DFT results

Formula & Space group & Case & Method & Remark & Result & measured \\
\hline
B$_2$NP & P-4m2, tetragonal & - & GGA-PBEsol & - & hole effective mass (harmonic mean over directions) 0.264 m_e; Hill shear modulus 213.2 GPa; Young's modulus E in the Hill approximation 487.4 GPa; C$_{11}$ 509.3 GPa; C$_{12}$ 37.79 GPa & - \\
GaBNP & Cm, monoclinic & on the lattice of AlBNP & TPSS & - & mean density of states in a window of roughly ±0.2 eV centred on E$_F$ 0.133 states/eV per atom & - \\
cuprite cuprous oxide & - & +4.5% shear strain between [001] and [110] & r2SCAN+D4 & - & m$_e$* 0.93 m_e & unstrained Cu2O (Pn-3m): electron mass 0.99 m_e \\
BiNbLi$_2$Se$_6$ & R-3, rhombohedral & - & CHGNet 0.3.0 (machine-learned potential) & - & mean atomic volume 26.7 Å^3/atom & - \\
tetragonal calcium titanate & I4/mcm, tetragonal & - & r²SCAN & doubtful & m$_e$* 0.88 m_e & - \\
Sn$_3$Sr$_2$BaO$_9$ & P4/mmm, tetragonal & - & rigid-ion Morse (force field) & - & mean atomic volume 13.7 Å^3/atom & - \\
Sn$_2$ZrN$_4$ & Pm, monoclinic & - & PET-MAD-S 1.6 (machine-learned potential) & without LO-TO splitting & ω$_{max}$(Γ) 811 cm⁻¹ & - \\
filled skutterudite Fe$_4$LaSb$_{12}$ & - & - & GGA-PBE & - & mean atomic volume 22.8 Å^3/atom & - \\